| crystal | system | theory | remark | result |
|---|---|---|---|---|
| acac ligand detachment from Ru(acac)3* to give Ru(acac)2* + acac* on Ru(0001) with O preadsorbed at 5.0 × 10¹⁴ atoms/cm² | 1.59 nm² cell, acac: acetylacetonate | r²SCAN+rVV10//rev-vdW-DF2 | the same calculation in rev-vdW-DF2 missed its lab check on clean surfaces' barriers; the barrier may be far too high, as the path may not begin at the reactant's lowest pose; any barrier to entering the layer is left out; DFT didn't follow the whole path | ETS − E(gas-phase reactant) -1.98 eV |
| bond-breaking step (CH3)2NNH2* → N(CH3)2* + NH2* on Ir(111) with a pre-adsorbed (EtCp) layer of 1.9 nm⁻² | surface cell area 1.61 nm² | r²SCAN+rVV10//rev-vdW-DF2 | the same calculation in rev-vdW-DF2 missed its lab check on clean surfaces' barriers; any barrier to entering the layer is left out | ETS − E(gas-phase reactant) -1.25 eV |
| the reaction Mo(CH2CHCH2)Cp(CO)2* → Mo(CH2CHCH2)Cp(CO)* + CO* on Mo(321) precovered with 10.8 H per nm² | 1.67 nm² cell | r²SCAN+rVV10//rev-vdW-DF2 | the same calculation in rev-vdW-DF2 missed its lab check on clean surfaces' barriers; the saddle has no imaginary mode on a rigid slab | ETS − E(gas-phase reactant) -3.20 eV; difference in gas-referenced transition-state energy between the covered and clean surfaces (covered − clean) 2.65 eV |